First-principles data

| compound | space group | theory | computed energy band gap [eV] | measured |
|---|---|---|---|---|
| tetragonal WO3 | P4/ncc | HSE06 hybrid DFT | 2.4 | WO3 (P21/c): band gap = 2.8 eV (n-type) |
| BaYb4O5 | R-3m | HSE06 hybrid DFT | 0.0 | - |